r2SCAN on r2SCAN+rVV10 geometries run on free-standing Hf0.5Zr0.5O2 slab (parent phase: polar orthorhombic Pca21, orientation: (100), cation layers: 6), +3% in-plane biaxial strain, no adsorbates, polar axis along [001], Hf and Zr on alternating planes (remark: not checked against measurements) finished: energy of the equally strained crystal that it was cut from relative to the bulk monoclinic (P21/c) phase without strain = 126.1 meV per cation
B2GP-PLYP-D3(BJ)//ωB97X-D3(BJ) run on gas-phase dissociative electron attachment e⁻ + PH2(OEt) → PH(OEt) + H⁻ (remark: not checked against measurements) finished: thermochemical threshold energy at 0 K = 2.70 eV
RPBE + dilute-defect thermodynamics run on orthorhombic Al3 Ni1 in Pnma, No. 62, Ni-on-Al antisite, 8d Wyckoff site of Al (remark: not checked against measurements) finished: effective formation energy at low temperature (stoichiometric crystal) = 0.97 eV
r2SCAN meta-GGA run on Ni-doped Σ3 (112)[1-10] symmetric tilt grain boundary of fcc Cu, solute replacing Cu at 3.0 Å from the GB plane, coverage of 1 atom per 0.63 nm² (remark: this method missed its lab check) finished: segregation energy from a substitutional site in bulk Cu (negative if bound) = -0.02 eV
BEEF-vdW on rescaled rev-vdW-DF2 geometries run on substitutional Zr on one Si site 1.4 Å below the Si-terminated NiSi2(111) surface (remark: the same calculation in rev-vdW-DF2 missed its lab check on pure metals; a host atom moved far off its site) finished: substitution energy (Zr taken from solid Zr, Si returned to solid Si) = 0.34 eV, segregation energy (from the like site 4.6 Å deep, negative if this site is favored) = 0.18 eV
r2SCAN meta-GGA run on Ga1 P1, P interstitial, ground-state configuration in each charge state (remark: not checked against measurements) finished: lowest principal value of the elastic dipole (positive if it expands the crystal) (charge 0) = 5.4 eV, middle principal value of the elastic dipole (positive if it expands the crystal) (charge 0) = 9.5 eV, highest principal value of the elastic dipole (positive if it expands the crystal) (charge 0) = 21.8 eV
r2SCAN+rVV10 run on Si(111) surface with each topmost Si atom bonded to one F atom, etch step (*Si)2SiF2 + HCl(g) → (*Si)SiClF2 + *SiH (HCl breaking the Si-Si back bond; once the site has reacted with 1 F2), 1.15 nm² surface cell (remark: an adsorbed atom starts beneath the surface) finished: change in the cell's outward dipole (at the transition state, from the surface before the step) = -0.08 e Å, Hirshfeld charge of the reacting Cl atom (at the transition state) = -0.06 e, Hirshfeld charge of the reacting H atom (at the transition state) = -0.02 e
r2SCAN with HSE06 band edges + a polaron self-interaction correction run on ferroelectric LiNbO3, Ta interstitial (remark: a lower state may be missing; spin-orbit coupling matters here, and is left out; less sure for a partly filled d or f shell; an unsure finite-size correction; a charge may not be stable; the host's gap is unsure; the guest may have taken a host atom's site) finished: transition level above valence band (+5/+4) = 4.01 eV, transition level below conduction band (+5/+4) = 1.02 eV
r2SCAN-D4//ωB97X-D3(BJ) run on intermediate minimum on the potential energy surface for the gas-phase ligand exchange SiBr4 + AlH(CH3)2 → SiHBr3 + Al(CH3)2Br, spin multiplicity 1, containing both the breaking and the forming bonds (remark: not checked against measurements) finished: enthalpy at 298 K relative to the separated reactants = -20.2 kJ/mol
binary-encounter-Bethe (BEB) theory on Hartree-Fock orbitals with an ωB97M-V threshold run on gaseous MgF(NH2), name: amidofluoromagnesium (remark: not checked against measurements) finished: total electron-impact ionization cross section at 70 eV = 5.98 Å², total electron-impact ionization cross section at 100 eV = 5.94 Å², total electron-impact ionization cross section at 200 eV = 4.90 Å², total electron-impact ionization cross section at 500 eV = 2.98 Å², total electron-impact ionization cross section at 1000 eV = 1.83 Å²
rev-vdW-DF2//r2SCAN+rVV10 run on Zr(NEtMe)4 adsorbed on bare Ge(100), with buckled dimers (p(2×2)), coverage 0.39 per nm², intact (remark: the same calculation in r2SCAN+rVV10 missed its lab check) finished: adsorption energy (negative if bound) = -2.07 eV
r2SCAN-D4//PBE0-D3(BJ) run on gas-phase reaction Zr(NMe2)(OiPr)3 → Zr(OiPr)3 + NMe2 (remark: not checked against measurements) finished: bond dissociation enthalpy at 298 K = 333.7 kJ/mol
a collision-limit estimate on ωB97M(2)//PBE0-D3(BJ) run on gas-phase reaction [Zr(NH2)4]2 → 2 Zr(NH2)4 (remark: not checked against measurements) finished: log10 of an upper bound on the high-pressure rate constant in s⁻¹ (200 °C) = 2.4, log10 of an upper bound on the high-pressure rate constant in s⁻¹ (300 °C) = 5.6, log10 of an upper bound on the high-pressure rate constant in s⁻¹ (400 °C) = 7.9
HSE06 on r2SCAN geometries run on underdense amorphous InGaZnO4 of density 4.75 g/cm³, In atom (bonded to 4 O and 1 H; to 4 O without the defect; 2.12 Å from the defect) at interstitial H (charge -1; as H on metal; nearest metals Zn at 1.7 Å, In at 2.1 Å, Zn at 2.9 Å, In at 2.9 Å and Ga at 3.3 Å) (remark: such values missed their lab check, which had only other elements; a learned potential made the glass; usually not the lowest form at this charge) finished: quadrupole coupling C_Q of ¹¹⁵In = -274 MHz
RPBE + Boltzmann transport with electron-phonon scattering run on NiAs-type NiBi in P63/mmc (remark: the same calculation in r2SCAN missed its lab check on Hall coefficients for a constant mean free path) finished: ordinary weak-field Hall coefficient at 295 K (negative if electron-like) (field along a) = -0.854 ×10⁻¹⁰ m³/C, ordinary weak-field Hall coefficient at 295 K (negative if electron-like) (field along c) = -1.58 ×10⁻¹⁰ m³/C, ordinary weak-field Hall coefficient at 295 K (negative if electron-like) (averaged over directions) = -1.09 ×10⁻¹⁰ m³/C, phonon-limited Hall mobility at 295 K (from the means over directions) = 9.8 cm²/(V s)
r2SCAN ΔSCF on r2SCAN+rVV10 geometries run on half-monolayer (2×1) phase of O in triply coordinated sites on Mo(110), surface Mo atom (bonded to O and 10 Mo, and to S of the adsorbate; 1.1 Å below the adsorbate-free surface's top heavy atom) beside reacted BuSH (split into C4H9S (on Mo) and H (on Mo)), surface concentration Γ = 0.89 nm⁻² (remark: its lab check passed, but had no case like this; other products may be lower) finished: core-level Mo 3d5/2 binding energy (from the Fermi level, calibrated to one measured line) = 228.12 eV, core-level Mo 3d5/2 binding-energy shift (relative to the substrate's own line) = 0.22 eV, initial-state part of the Mo 3d5/2 shift (relative to the substrate's own line) = 0.33 eV, final-state (screening) part of the Mo 3d5/2 shift (relative to the substrate's own line) = -0.11 eV
PBE0-D3(BJ)/SMD//B3LYP-D4 run on the aqueous cleavage of the Al-O bond of Al(OH)F(H2O)-OAl(OH)2(H2O) (a cluster model of Al2O3) by water, 3 further explicit waters, in pure water, hydrolysis (remark: this method missed its lab check; the metal has fewer neighbors than in many solids, so may react far more easily than its film; the metal may hold too few waters; ωB97M-V's barriers on metals are below measured ones; forms with a further bridge, which can be much lower, were left out) finished: Gibbs energy barrier at 25 °C (largest rise from the reactants or any minimum reached first) = 32.7 kJ/mol, log10 of the Eyring rate per bond in s⁻¹ (25 °C, in pure water) = 7.1
r2SCAN+rVV10 run on fluorosilicate glass (SiOF) with 7 atomic percent fluorine (model composition Si36F8O68), one NH3 molecule, saddle point at a single cell's diffusion bottleneck, in an Si8O8 ring, centered 2.28 Å from the closest atom of the guest-free glass, closest contact d(H–O) = 2.07 Å (remark: the glass is a bond-switching model) finished: harmonic wavenumber of the guest with the glass held still (highest mode) = 3600 cm-1, harmonic wavenumber of the guest with the glass held still (2nd highest mode) = 3550 cm-1, harmonic wavenumber of the guest with the glass held still (3rd highest mode) = 3450 cm-1, harmonic wavenumber of the guest with the glass held still (4th highest mode) = 1650 cm-1, harmonic wavenumber of the guest with the glass held still (5th highest mode) = 1630 cm-1, harmonic wavenumber of the guest with the glass held still (6th highest mode) = 1150 cm-1
DLPNO-CCSD(T)/CBS//B3LYP-D4 plus ωB97M-V/SMD solvation with no outer waters run on ligand exchange in water (C2H7NO + [In(H2O)6]³⁺ ⇌ [In(C2H7NO)(H2O)4]³⁺ + 2 H2O), ligand, in any protonation state: ethanolamine (remark: the same calculation in ωB97M-V/SMD missed its lab check; the method's mean absolute error on like measurements is 9.5 log units) finished: log10 of the binding constant at 25 °C = 9.7
PBEsol ΔSCF on r2SCAN+rVV10 geometries run on hydroxylated monoclinic HfO2(-111), with 2.3 terminal OH and 2.3 bridging OH per nm², O atom (bonded to C and Al, and to Hf of the surface) of intact adsorbed AlMe2(OiPr), coverage 0.76 per nm² (remark: not checked against measurements) finished: core-level O 1s binding-energy shift (relative to O bonded to C and Al in gaseous AlMe2(OiPr)) = -0.47 eV
unimolecular rate theory on CCSD(T)//PBE0-D3(BJ) run on gaseous WOF4, 10 Pa in N2 carrier gas at 100 Pa (remark: the same calculation in ωB97M-V missed its lab check on main-group rates) finished: log10 of an upper bound on the total one-step unimolecular decomposition rate in s⁻¹ (100 °C) = -56.7, log10 of an upper bound on the total one-step unimolecular decomposition rate in s⁻¹ (200 °C) = -40.8, log10 of an upper bound on the total one-step unimolecular decomposition rate in s⁻¹ (300 °C) = -30.5, log10 of an upper bound on the total one-step unimolecular decomposition rate in s⁻¹ (400 °C) = -23.3
LDA on r2SCAN+rVV10 geometries run on shorted metal-ferroelectric-metal structure of Pca2_1 Hf0.5Zr0.5O2(001) with W(110) as top and bottom electrodes, 8 cation layers, chemically ordered alloy, body-centered cubic W strained into lattice match with the film, sharp-interface monodomain model, P relative to Fm-3m fluorite, top-interface O excess of 1/2 per terminating cation, polarized from bottom to top (remark: not checked against measurements) finished: shift of the top interface's electron barrier from the stoichiometric interface's = -0.43 eV
PBE0-D3(BJ)//ωB97X-D3(BJ) run on the gas-phase dissociation Ir(NMe2) → Ir + NMe2 (remark: not checked against measurements) finished: bond dissociation energy at 0 K = 2.72 eV
r2SCAN meta-GGA run on wurtzite AlN with Gd on 8.33% of the cation sites, (0001) film at +3% biaxial strain, one quasi-random Al44Gd4N48 cell (remark: not checked against measurements) finished: lattice constant a = 3.268 Å, lattice constant c = 4.936 Å
rev-vdW-DF2 run on CH2C(CH)CH2* → CH2C(C)CH2* + H* on Ru(10-15) finished: C-H distance in the transition state (breaking bond) = 1.45 Å, magnitude of the transition state's imaginary frequency (rigid slab) = 595 cm-1, net Bader charge on the adsorbate in the transition state = -0.75 e
PBEsol on HSE06 geometries run on 4H-SiC in P6_3mc, No. 186, pair made of a Ti-on-Si substitution and a Si vacancy defect, 4H polytype, charge -3, spin 1/2, on the hexagonal site of Si and the quasi-cubic site of Si, about C1 symmetry, nucleus: Ti with 4 C at 1.85 to 2.19 Å, part of the defect, 4.32 Å from the atom with the most spin finished: net spin on the atom (in its Voronoi cell) = 0.001 electrons
HSE06 hybrid DFT run on In1 N1, Al-on-In substitution, electrically neutral finished: distance from Al to N (the nearest N) = 1.94 Å, stretching force constant between Al and N (the nearest N) = 6.2 eV/Å², distance from Al to N (the 2nd to 4th nearest N) = 1.95 Å, stretching force constant between Al and N (the 2nd to 4th nearest N) = 5.6 eV/Å²
HISS + transition-state theory with r2SCAN prefactors run on vacant O site in amorphous In–Ga oxide (In:Ga = 1:2), averaged across sites (remark: a learned potential made the glass; not checked against measurements; only 15 of 32 sites gave a value; in r2SCAN it would probably ionise first at most sites; a larger cell would probably lower r2SCAN's barrier at most sites) finished: log10 of the lowest-barrier hop's rate per second (charge 0, the vacancy moves, at 100 °C) = -12.3, log10 of the lowest-barrier hop's rate per second (charge 0, the vacancy moves, at 250 °C) = -4.9, log10 of the lowest-barrier hop's rate per second (charge 0, the vacancy moves, at 400 °C) = -0.8
ωB97M-V//ωB97X-D3(BJ) run on ligand redistribution BF3(g) + BCl3(g) → BClF2(g) + BCl2F(g) (remark: not checked against measurements) finished: transition-state enthalpy at 298 K (relative to the separated reactants, singlet path, step 2 of 2) = 54.5 kJ/mol
B2GP-PLYP-D3(BJ)//ωB97X-D3(BJ) run on gaseous MoCl3(NMe2), name: trichloro(dimethylamido)molybdenum (remark: not checked against measurements) finished: vertical electron affinity = 1.18 eV, adiabatic electron affinity = 2.00 eV, anion vertical detachment energy = 2.91 eV
r2SCAN on r2SCAN+rVV10 geometries run on clean Ir(111), surface Ir atom (bonded to 9 Ir, and to Zr of the adsorbate; level with the adsorbate-free surface's top heavy atom; one of 2 alike) beside intact adsorbed Zr(NMe2)4, surface concentration Γ = 0.98 nm⁻² finished: Bader charge of Ir (ground state) = -0.31 e, Bader charge of Ir (with the core hole, counting its charge) = -0.43 e
r2SCAN+rVV10//rev-vdW-DF2 run on reaction Si3H8* → SiH3SiH2* + SiH3* on Si-terminated C54-TiSi2(111) precovered with 10.3 Cl per nm², surface cell area 1.36 nm² (remark: the same calculation in rev-vdW-DF2 missed its lab check on clean surfaces' barriers; the layer has a lower arrangement that the search missed; the saddle has no imaginary mode on a rigid slab; the surface itself rearranges; counts from the reactant's rearranged layer; the top may be too high, as its layer is in a higher form than the reactant's; may include a further rebuilding of the surface; it binds differently on the clean surface) finished: energy of the transition state less that on the clean surface, both relative to the gas = 2.79 eV